Computed values

r²SCAN run on a-InGaZnO4 obtained at a quenching rate of 270 K ps⁻¹, Zn atom (bonded to 5 O; to 4 O without the defect; 3.47 Å from the defect) at an O vacancy holding one H (charge +1; as H on metal; the missing O was bonded to 1 In and 2 Ga; nearest metals Ga at 1.8 Å, Ga at 2.0 Å, In at 2.5 Å, In at 3.2 Å and Zn at 3.2 Å) (remark: such values missed their lab check; a learned potential made the glass; includes a lasting rearrangement of the glass) finished: ⁶⁷Zn quadrupole coupling constant (C_Q) = -17.5 MHz, quadrupolar asymmetry parameter ηQ = 0.89